| Compound | Case | Theory | Remark | Result |
|---|---|---|---|---|
| amorphous In-Ga-Zn oxide (In:Ga:Zn = 1:1:2) | metal with a share of the trapped electrons at an O vacancy holding one H (charge -1; with two electrons trapped on metals) | r2SCAN ΔSCF | not checked against measurements; a learned potential made the glass; without the cell's charged background, about 0.2 eV higher per unit of positive charge; some sites may ionize in a larger cell; some sites include a lasting rearrangement of the glass; most sites are probably less stable than at charge +1 | Ga 2p core-level shift (CLS) averaged over 12 Ga sites and referenced to the mean Ga binding energy in the defect-free film -0.61 eV; Ga 2p binding energy minus its mean value in the defect-free film (minimum over 12 Ga sites) -1.03 eV; highest Ga 2p core-level shift among 12 Ga sites, relative to the mean Ga 2p binding energy of the defect-free film -0.15 eV; In 3d core-level shift (CLS) averaged over 23 In sites and referenced to the mean In binding energy in the defect-free film -0.37 eV; In 3d binding energy minus its mean value in the defect-free film (minimum over 23 In sites) -0.81 eV; highest In 3d core-level shift among 23 In sites, relative to the mean In 3d binding energy of the defect-free film 0.09 eV |
| Ir(CH3C(O)CHC(CH2)O)(CO)2 adsorbed on Ir(100) | - | RPBE//rev-vdW-DF2 | the same calculation in rev-vdW-DF2 missed its lab check | formation energy ΔEf with respect to solid iridium and gaseous CH4, H2O and H2 9.22 eV |